DFT results

[r²SCAN+rVV10] a-InGaZnO4, reaction Ga-O + CH3OH → Ga-OCH3 + H-O of one molecule with one Ga-O bond, at one 1.84 Å bond picked for a low product, with the attacked Ga bonded to 4 O, and the leaving O to 2 Ga and 1 Zn at angles of 111° and 123° to the bond, at the transition state (remark: a learned potential made the glass; other bonds change too): net atomic charge on the attacked Ga (Bader) = 1.90 e, Bader charge of the leaving oxygen = -1.32 e, partial charge (Bader) on the molecule's O = -1.25 e, Bader charge of the transferred hydrogen = 0.64 e